Simulation summary

According to WC, the Nb2PdSi2 (100) surface [No. 127] (d_slab = 19.1 Å) (remark: doubtful: it includes the strain energy of another functional's geometry) has a specific surface energy of 2.6 J/m^2.

According to GW (G0W0 from r2SCAN), AgInGeSe4 [I-4] has a calculated largest spacing between adjacent energy levels near the Fermi level of 1.834 eV and a calculated energy of the lowest unoccupied state relative to the highest occupied state of 1.834 eV. When AgInGeSe4 (tetragonal) is measured, the band gap is 1.58 eV.

According to DFT-PBEsol, ordered MgGa1.5Al0.5O4 [No. 160] has a calculated largest spacing between adjacent energy levels near the Fermi level of 3.151 eV and a calculated energy of the lowest unoccupied state relative to the highest occupied state of 3.151 eV.

According to SG4, the UWC2 (001) surface [No. 62] (d_slab = 16.5 Å) (remark: doubtful: it includes the strain energy of another functional's geometry) has a specific surface energy of 3.5 J/m^2.

According to DFT-HSE06, the ordered CdS0.6Se0.4 (100) surface [No. 44] (d_slab = 8.4 Å) has a calculated VBM–CBM gap of 2.5 eV.

According to DFT-PBEsol, the PtNiGe2 (010) surface [No. 11] (d_slab = 5.4 Å) has a specific surface energy of 1.5 J/m^2.

At the DFT (LDA) level, Ir4Pt4Cu3Ni3 [No. 1] shows a density of electronic states g(E) within roughly 0.4 eV on either side of the Fermi level of 1.289 states/eV per atom.

At the r2SCAN+rVV10 level, a Zr dopant on a Cu site in BaCu2O2 [No. 141] (1 in every 12 substituted) shows a calculated largest spacing between adjacent energy levels near the Fermi level of 0.686 eV and a calculated energy of the lowest unoccupied state relative to the highest occupied state of 0.000 eV.

At the WC level, MgPbSnSe3 [P3m1] (remark: doubtful: the gap is so narrow that the bands may be crossed or inverted) shows a calculated VBM–CBM gap of 0.1 eV.

According to DFT-PBEsol, the (100) surface of Ba2Au5Ga [I4mm] (16.3 Å film) has a work function Φ of 3.9 eV.

At the HSE12s level, the Zr2Co2Cu (101) surface [No. 127] (d_slab = 12.2 Å) (remark: doubtful: it includes the strain energy of another functional's geometry) shows a specific surface energy of 2.0 J/m^2.

At the PET-OMAD-S (machine-learned potential) level, the Pb2AuI7 (100) surface [No. 2] (d_slab = 4.3 Å) shows a specific surface energy of 0.1 J/m^2.

At the DFT-HSE06 level, the (010) surface of Mg5Rh6Bi [Cmmm] (6.6 Å film) shows a density of electronic states g(E) within roughly 0.2 eV on either side of the Fermi level of 0.397 states/eV per atom.

At the r2SCAN+rVV10 level, B2 NiMn [No. 221] shows a density of electronic states g(E) within roughly 0.4 eV on either side of the Fermi level of 0.487 states/eV per atom, a spin polarisation of the electronic states near the Fermi level of -36.70 % and a max. atomic spin moment m_s of 3.857 μB.

According to DFT (LDA), Nb2In5 [No. 127] has a density of electronic states g(E) within roughly 0.4 eV on either side of the Fermi level of 0.457 states/eV per atom.

At the r2SCAN+D4 level, an As dopant on a Se site (site 1 of 3) in ordered Cd0.875Zn0.125S0.625Se0.375 [No. 156] (1 in every 9 substituted) shows a substitutional energy of 2.1 eV.